Q: What does r²SCAN give for a free-standing 2.88 nm thick (101) film of Al3Ti (I4/mmm) (D0₂₂ structure, 33 atomic layers, Al-terminated on both faces with the cut 0.87 Å above the next Al layer) (remark: this method missed its lab check on elements' work functions)?
A: The work function is 4.06 eV.

Q: What does RPBE on rescaled r²SCAN geometries give for the Ti-N pair (Ti on Al's site and interstitial N) in CuAl2 (I4/mcm) (θ phase, supercell of 96 sites, pair separation 3.74 Å, 1 common host neighbour, N coordinated by 4 Al) (remark: not checked against measurements)?
A: The binding energy (positive if they attract) is 0.031 eV.

Task: estimate the rev-vdW-DF2 result for the reaction Rh(acac)(cod)* → Rh(cod)* + acac* on Rh(111) precovered with 7.6 O per nm² (1.57 nm² cell, acac: acetylacetonate, cod: 1,5-cyclooctadiene) (remark: this method missed its lab check on clean surfaces' barriers; the layer rearranges into a higher form than its reference, and a lower one may exist; the layer has a lower arrangement that the search missed; the search may have missed a lower arrangement of the layer).
Answer: activation barrier from the adsorbed reactant 0.98 eV

Task: estimate the RPBE//rev-vdW-DF2 result for Al(CH3)3 adsorbed on Mo(321) precovered with 1.8 acac per nm² (1.67 nm² cell, acac: acetylacetonate) (remark: the same calculation in rev-vdW-DF2 missed its lab check on clean surfaces; an adsorbed state may be short-lived; it may split as it lands; the layer has a lower arrangement that the search missed; the clean surface's cell may differ in width).
Answer: change in adsorption energy from the clean surface (positive if weaker) 0.62 eV

Q: What does HSE06//r²SCAN+rVV10 give for initially bare anatase TiO2(001) after replacing 10.9 O per nm² with S (surface unit cell of 1.28 nm²) (remark: a rebuilt layer, which a real surface needn't reach; the starting surface has a lower form)?
A: The shift of the vacuum level from the unmodified surface (against the potential deep in the slab) is 1.39 eV.

Q: What does DD-PBE0 on HSE06 geometries give for the V_In-N_O complex in bixbyite In2O3 (charge +1, spin 1/2, on the In site with 6 O at a mean 2.19 Å, about C1 symmetry, nucleus: In with 5 O at 2.08 to 2.22 Å, 3.43 Å from the atom with the most spin) (remark: this charge is never the stable one; the sign means little, as η is near 1)?
A: The quadrupole coupling eQVzz/h of ¹¹⁵In is 145 MHz.

Task: estimate the r²SCAN+rVV10 result for the band of the antisymmetric C-H stretch of CH3 bonded to O (6 modes per cell) at the reacting site before the step O-Hf(OMe)3* + H2O → O-Hf(OH)(OMe)2* + MeOH (earlier: Hf(OMe)4 monomer binds at O-H and loses OMe as MeOH) on (101) surface of α-cristobalite SiO2 with 4.9 Q³ silanols/nm² (1.6 nm² supercell) (remark: such values missed their lab check in r2SCAN+rVV10).
Answer: harmonic wavenumber (intensity-weighted mean) 3063 cm-1, anharmonic wavenumber (Morse estimate) 2931 cm-1 and harmonic wavenumber with D in place of H 2272 cm-1

Q: What does HSE give for the Mo_Si defect in 4H-SiC (P63mc) (4H polytype, charge +1, spin 1/2, on the quasi-cubic site of Si, about Cs symmetry, nucleus: Mo with 4 C at 1.97 to 2.01 Å, part of the defect and with the most spin) (remark: not checked against measurements)?
A: The quadrupole coupling eQVzz/h of ⁹⁵Mo is -5.31 MHz and the field-gradient asymmetry η is 0.34.

Task: estimate the r²SCAN+rVV10 result for C at the coincidence interface of Cu(111) with two sheets of 2H-MoS2 (one solute atom per 1.04 nm², matched at 19:12 surface cells, rotated by 6.6°, MoS2 strained by -0.2% and -0.2%) (remark: not checked against measurements; an idealized interface, with no sites tried inside the MoS2; includes a transfer of charge that parted faces wouldn't have).
Answer: free-surface segregation energy from an interstitial site in bulk Cu (negative if bound) (solute on the MoS2 fracture surface) 2.79 eV

Task: estimate the HSE06 ΔSCF on r²SCAN geometries result for a Zn atom (neighbours O at 1.94, 1.95 and 1.99 Å; H at 1.63 Å; nearest metal Zn at 3.00 Å; 1.64 Å from the defect) at an O vacancy holding two H (charge 0; as two H on metals; the missing O was bonded to 4 Zn; nearest metals Zn at 1.9 Å, Zn at 1.9 Å, Zn at 2.3 Å, Zn at 2.4 Å and Zn at 3.1 Å) in amorphous indium zinc oxide with an atomic In:Zn ratio of 1:5 (remark: not checked against measurements; a learned potential made the glass).
Answer: core-level Zn 2p binding-energy shift (relative to its element's mean in the defect-free film) -0.23 eV

Q: What does DD-r²SCAN + one-dimensional multiphonon theory with HSE06 coupling give for Zn on Sn's site in rutile SnO2 (P42/mnm) (net spin 1 μB at charge -1 and 0 μB at charge -2) (remark: the carrier changes its orbital on the way; from an extrapolated curve; near or past the s-wave limit, so it only shows fast capture; such values missed their lab check badly, and real capture can be far faster)?
A: The direct multiphonon capture cross-section at 300 K (hole capture at charge -2) is 2.6e-13 cm².

Q: What does a mean-field microkinetic model on rev-vdW-DF2 (worse than guessing on published processes) give for thermal ALD of NiSi on Ni/Si-terminated NiSi(010) (axes b < a < c) from NiCp(NO), then SiCl4, then H2 (doses: 10 Pa for 2 s then 100 Pa for 10 s then 100 Pa for 10 s, with 5 s purges) (remark: this model missed its lab check; growth from the precursor alone may be false; the model has no sink for the precursor's carbon, so any that stays limits growth; saturation is unsure, as dense layers rebuild the surface; self-limited growth, with solid SiO2 favoured)?
A: The net Ni growth per cycle (400 °C) is 0.60 atoms/nm² and the net Si growth per cycle (400 °C) is 0.53 atoms/nm².

Q: What does PBEsol on r²SCAN geometries give for interstitially incorporated Co in amorphous SrTiO3 (+2 charge state, Fermi level at the middle of the gap, averaged over supercells using the most stable site in each) (remark: not checked against measurements; a learned potential made the glass)?
A: The solution energy (against bulk Co) is 0.91 eV and the solution energy (against a free Co atom) is -4.91 eV.

Q: What does HSE give for a Si vacancy near the interface of ZrO2/SiO2 on Si(001) (7.2 Å into the Si from interface 1, the upper (001) face of Si against SiO2, at a site bonded to 4 Si) (remark: one site in one model; one charge is only metastable; a nearby site is lower; a lower state of another sort isn't counted; this method missed its lab check)?
A: The transition level above valence band of Si (+2/+1) is -0.10 eV, the transition level below conduction band of Si (+2/+1) is 1.23 eV, the transition level above valence band of amorphous SiO2 (+2/+1) is 3.88 eV, the transition level below conduction band of amorphous SiO2 (+2/+1) is 3.59 eV, the transition level above valence band of amorphous ZrO2 (+2/+1) is 3.00 eV and the transition level below conduction band of amorphous ZrO2 (+2/+1) is 2.06 eV.

Task: estimate the r²SCAN result for an extra Sb atom in amorphous Ru50Zr50 (relaxed from the largest voids, mean over sites) (remark: not checked against measurements; a learned potential made the glass).
Answer: solution energy (against bulk Sb) -0.34 eV and solution energy at the easiest hop's saddle (against bulk Sb) 0.87 eV

Task: estimate the RPBE//rev-vdW-DF2 result for the reaction Mo((CH3)3CN)2(N(CH3)2)2* → Mo((CH3)3CN)2(CH3NCH2)(N(CH3)2)* + H* on Si-terminated tetragonal MoSi2(112) precovered with 4.8 CH3 per nm² (1.65 nm² surface supercell) (remark: the barrier may be too high, as the path starts above the reactants' lowest state; the surface itself rearranges; the layer rearranges into a higher form than its reference, and a lower one may exist).
Answer: energy of the transition state relative to the gas-phase reactant 3.20 eV

Q: What does DD-PBE0 on HSE06 geometries give for Cl on O's site next to Mg on Zr's site in monoclinic ZrO2 (P21/c) (charge -2, spin 1/2, on the O site with 3 Zr at a mean 2.09 Å, about C1 symmetry, nucleus: Zr with 7 O at 2.04 to 2.30 Å, 5.63 Å from the atom with the most spin) (remark: not checked against measurements)?
A: The quadrupole coupling eQVzz/h of ⁹¹Zr is -24.6 MHz.

Q: What does LAK on r²SCAN geometries give for a Ga atom (bonded to 5 O; to 4 O without the defect; 2.47 Å from the defect) at interstitial H (charge -1; as a hydroxyl; nearest metals Ga at 2.5 Å, In at 2.7 Å, Ga at 3.1 Å, In at 3.2 Å and Ga at 3.2 Å) in amorphous indium gallium oxide with an atomic In:Ga ratio of 1:2 (remark: such values missed their lab check; a learned potential made the glass; the structure isn't a minimum in HSE06; metals trap two of the electrons, and in HSE06 such forms are almost never as stable as charge +1; includes a lasting rearrangement of the glass)?
A: The quadrupole coupling C_Q of ⁷¹Ga is 13.8 MHz.

Task: estimate the r²SCAN result for a Zn atom (bonded to 4 O; 3.21 Å from the defect) at an O vacancy holding one H (charge -1; as H on metal; the missing O was bonded to 1 In, 1 Ga and 1 Zn; nearest metals Ga at 1.7 Å, In at 2.2 Å, Zn at 2.4 Å, Zn at 3.1 Å and Zn at 3.2 Å) in amorphous indium gallium zinc oxide with an atomic ratio of In:Ga:Zn = 1:1:2 (remark: such values missed their lab check; a learned potential made the glass; it may ionize in a larger cell; metals trap two of the electrons, and in HSE06 such forms are almost never as stable as charge +1).
Answer: quadrupole coupling C_Q of ⁶⁷Zn -19.3 MHz and field-gradient asymmetry η 0.43

Task: estimate the rev-vdW-DF2 result for the reaction HfH(NH)F* → HfHF* + NH* on Hf/N-terminated HfN(100).
Answer: Hf-N distance in the transition state (breaking bond) 3.47 Å, magnitude of the transition state's imaginary frequency (rigid slab) 152 cm-1, net Bader charge on the adsorbate in the transition state -1.29 e and zero-point correction to the forward barrier -0.05 eV

Q: What does r²SCAN+rVV10 give for one Re atom on a free-standing octahedral (1T) TiS2 monolayer missing one S atom from the upper face and a nearest S atom from the lower face (remark: this method missed its lab check; includes a lasting relaxation of the sheet; the empty opening is metastable)?
A: The energy relative to the free atom (at the transition state for passing through) is -3.94 eV, the energy relative to bulk Re (at the transition state for passing through) is 4.02 eV and the energy relative to an adatom on the pristine sheet (at the transition state for passing through) is 0.92 eV.

Task: estimate the r²SCAN result for B on Ta's site in Aurivillius-phase SrBi2Ta2O9 (Cmc21).
Answer: unpaired electrons (charge +3) 1, unpaired electrons (charge +2) 0.0, unpaired electrons (charge +1) 1, unpaired electrons (charge 0) 0.0 and unpaired electrons (charge -2) 0.0

Q: What does r²SCAN give for the Si_i defect in C-type La2O3 (remark: a lower state may be missing)?
A: The unpaired electrons (charge +4) is 0.0 and the unpaired electrons (charge +3) is 1.

Q: What does ωB97M-V/SMD//B3LYP-D4 give for Nb-N scission by HF2⁻ at an oxidized Nb nitride surface (aqueous, cluster model NbO(OH)2-NHNbO(OH)2) (3 additional explicit H₂O, etchant at 1 mol L⁻¹, path starting with binding of the new group at the metal center) (remark: this method missed its lab check; includes the metal's uptake of water; the metal may hold too few waters; forms with a further bridge, which can be much lower, were left out)?
A: The Gibbs energy of the reactant complex relative to the separated reactants (25 °C) is -78.3 kJ/mol, the Gibbs energy of the first transition state relative to the separated reactants (Nb-F forms, 25 °C) is -60.2 kJ/mol, the Gibbs energy of the second intermediate relative to the separated reactants (with the bond whole and a new group other than water on the metal, 25 °C) is -134.9 kJ/mol and the Gibbs energy of the product complex relative to the separated reactants (25 °C) is -184.7 kJ/mol.

Q: What does TASK on r²SCAN geometries give for zinc-blende SiC (3C, F-43m) with 3.12% O substitution on the C sublattice (1.5×10²¹ dopants/cm³) (neutral impurities periodically arranged on sites of 3m symmetry, undoped crystal's r2SCAN cell dimensions, no spin-orbit interaction) (remark: the same calculation in HSE06 missed its lab check; another form is close in energy, and other methods may prefer it)?
A: The calculated change in the band gap (undoped host with as many electrons in jellium) is -0.087 eV, the optical effective mass (undoped host with as many electrons in jellium) is 0.382 m_e and the unscreened plasma energy (undoped host with as many electrons in jellium) is 3.30 eV.

Task: estimate the PBEsol on r²SCAN+rVV10 geometries result for a free-standing (111) film of 5 cation layers cut from polar orthorhombic (Pca21) Hf0.5Zr0.5O2 (polar axis c, Hf and Zr in alternate planes, with 4 × (O added as a peroxide) on each face per 45 Å² cell) (remark: not checked against measurements; includes the effect of the field from its faces' net charge).
Answer: excess energy per surface area (mean of both faces, relative to the crystal and free O2 at 0 K) 1.854 J/m², energy relative to the bulk monoclinic (P21/c) phase and free O2 at 0 K 580.4 meV per cation and energy change from the bare film (per O added as a peroxide, taking up O2, negative if favorable) 0.357 eV

Q: What does r²SCAN on HSE06 geometries give for La on Hf's site next to Ti on Hf's site in HfSiO4 (I41/amd) (charge +1, spin 1, about C1 symmetry, nucleus: O with 1 Si at 1.66 Å and 2 Hf at 2.20 to 2.29 Å, 8.21 Å from the atom with the most spin) (remark: in a test radical the isotropic part was over 25% off the all-electron value)?
A: The isotropic ¹⁷O hyperfine coupling a is -32.6 MHz and the axial ¹⁷O hyperfine coupling b (A∥ = a + 2b) is -28.1 MHz.

Task: estimate the HSE06 ΔSCF on r²SCAN geometries result for an In atom (neighbours O at 2.07, 2.12, 2.17, 2.28, 2.29 and 2.39 Å; nearest metal In at 3.20 Å) in amorphous indium gallium oxide with an atomic In:Ga ratio of 3:1 (undefected host, quenched structure no. 8) (remark: not checked against measurements; a learned potential made the glass).
Answer: core-level In 3d binding-energy shift (relative to its element's mean in the defect-free film) -0.22 eV

Task: estimate the RPBE on rescaled r²SCAN geometries result for a free-standing 1.14 nm thick (110) film of Cu (Fm-3m) (9 atomic layers, with 5.5 H atoms/nm² adsorbed in an ordered layer on the top face, 300 K, current along [001]) (remark: not checked against measurements).
Answer: ballistic conductance per width (Fermi level shifted by -0.2 eV) 9.90 G₀/nm, ballistic conductance per width (Fermi level shifted by -0.1 eV) 10.1 G₀/nm, ballistic conductance per width (Fermi level shifted by +0.1 eV) 11.1 G₀/nm and ballistic conductance per width (Fermi level shifted by +0.2 eV) 11.0 G₀/nm

Q: What does HSE06-D3(BJ)//r²SCAN+rVV10 give for the etch step (*NH)(*O)SiF2 + HF(g) + NH3(g) → (*NH)SiF3 + *OH + NH3(g) (HF breaking the Si-O back bond, with NH3 as the proton's relay; once the site has reacted with 1 HF) on amorphous Si2N2O with 1.7 NH2, 3.4 OH and 3.4 NH per nm² (at the Si that starts bonded to F at 1.58, F at 1.60, O at 1.62 and N at 1.68 Å, whose 1.62 Å bond breaks, 1.18 nm² cell) (remark: its edge-sharing tetrahedra may be unusually reactive; one patch of a glass that a learned potential made; one site of one small amorphous model; the surface is metastable, as it has a lower form)?
A: The calculated gap of the thin slab with its surface states (after the step, with any gaseous product gone) is 5.29 eV, the highest occupied level of the slab (after the step, with any gaseous product gone, relative to vacuum) is -6.68 eV and the lowest unoccupied level of the slab (after the step, with any gaseous product gone, relative to vacuum) is -1.40 eV.

Q: What does PW6B95-D3(BJ)//ωB97X-D3(BJ) give for the gas-phase ligand exchange BBr3 + SiCl4 → BBr2Cl + SiBrCl3 (remark: not checked against measurements)?
A: The activation enthalpy at 298 K (from separated reactants, singlet path) is 126.1 kJ/mol.

Task: estimate the r²SCAN ΔSCF on r²SCAN+rVV10 geometries result for a surface W atom (bonded to H and 10 W, and to C of the adsorbate; level with the adsorbate-free surface's top heavy atom; one of 2 alike) beside the adsorbed product of the step GaMe3 → GaMe2* + Me* on pristine tungsten (110) substrate (adsorbed at an areal density of 0.88/nm²) (remark: its lab check passed, but had no case like this; the product may have lower forms).
Answer: core-level W 4f7/2 binding energy (from the Fermi level, calibrated to one measured line) 31.24 eV, core-level W 4f7/2 binding-energy shift (relative to the substrate's own line) -0.15 eV, initial-state part of the W 4f7/2 shift (relative to the substrate's own line) 0.01 eV and final-state (screening) part of the W 4f7/2 shift (relative to the substrate's own line) -0.16 eV